DFT results

crystal  space group  case  expt.  theory  remark  result
Zr3TiNi12  P-6m2  -  -  r²SCAN  -  magnetic moment per atom 0.00 Bohr magnetons per atom
Fe2H4Mg3O8  P-3m1, trigonal  -  -  HSE06+D3  -  computed electronic band gap 3.29 eV
CoGeNaO4  P2/m, monoclinic  no spin  -  r²SCAN  -  E_f -1.73 eV/atom
NaTl3  Pm-3m, cubic  -  -  PBEsol  -  atomic volume 27.1 Å3/atom
CaLu3N3O  P4/mmm, tetragonal  -  -  HSE06  -  computed electronic band gap 1.21 eV
PtTi  Cmcm, orthorhombic  -  -  PBE  -  E_f -0.91 eV/atom
FeRh8  P-3m1, trigonal  -  -  PBE  -  magnetic moment per atom 0.00 Bohr magnetons per atom
Cl4KTl  P21/c, monoclinic  -  -  r²SCAN  -  magnetic moment per atom 0.00 Bohr magnetons per atom
chromium disulfide  Pnnm, orthorhombic  -  -  PBE  -  crystallographic density Dx 3.98 g/cm3; energy of cohesion 4.00 eV/atom; D(EF) 0.05 per eV per atom
KO2V  Pbca, orthorhombic  -  -  r2SCAN+U  the magnetic order is undecided  magnetic moment per atom 0.50 Bohr magnetons per atom
La4O12Zr3  R3, rhombohedral  -  -  r²SCAN  -  atomic volume 14.4 Å3/atom
full-Heusler HfMnRh2  -  -  -  r²SCAN  -  max. atomic moment 4.10 μ_B; μ0M 0.90 T; magnitude of the spin polarization at the Fermi level 6 %; energy gain of the FM state over the most stable alternative spin configuration 80 meV per magnetic atom
LiAgGa2S4  I-4  -  -  HSEsol  -  magnetic moment per atom 0.00 Bohr magnetons per atom
Be2CLaOs2  P4/mmm, tetragonal  -  -  r²SCAN  -  atomic volume 14.7 Å3/atom
Na2O6TcW  P21/m, monoclinic  -  -  r2SCAN+rVV10  -  E_f -2.15 eV/atom
CdLi2S4Si  Pmn21, orthorhombic  -  band gap 3.76 eV (orthorhombic)  HSE06  -  computed electronic band gap 3.87 eV
BaBi2Li4  R-3m, rhombohedral  -  -  HSE06  -  computed direct gap Eg^dir 1.19 eV; crystallographic density Dx 5.34 g/cm3
Li6RhBr8  I4/mmm  -  -  r²SCAN  the magnetic order is undecided  magnetic moment per atom 0.07 Bohr magnetons per atom
Fe2GdNi3  P6/mmm, hexagonal  -  -  PBE  -  E_f -0.19 eV/atom
AsNU  P4/nmm, tetragonal  -  -  r²SCAN  -  magnetic moment per atom 0.33 Bohr magnetons per atom
BHLaOs  P4/nmm, tetragonal  -  -  r²SCAN  -  crystallographic density Dx 8.86 g/cm3; energy relative to the most stable decomposition products 72 meV/atom; energy of cohesion 5.67 eV/atom; D(EF) 0.53 per eV per atom
NiO6Pb2Sr  R3, rhombohedral  double counting: following, kelvin: 600  -  PBEsol+DMFT at 600 K, paramagnetic  -  DMFT band gap in the paramagnetic phase 1.0 eV; maximum persistent local magnetic moment along one axis in the paramagnetic state (DMFT) 1.8 μ_B; maximum root-mean-square z component of the instantaneous local moment in DMFT 1.90 μ_B
1T-Br2CGd2  -  -  -  r2SCAN+rVV10  -  crystallographic density Dx 6.62 g/cm3; energy relative to the most stable decomposition products 15 meV/atom; energy of cohesion 5.31 eV/atom
Mo4NiSeTa4  P4/nmm, tetragonal  -  -  r2SCAN+rVV10  -  crystallographic density Dx 12.57 g/cm3; energy of cohesion 6.78 eV/atom; D(EF) 0.38 per eV per atom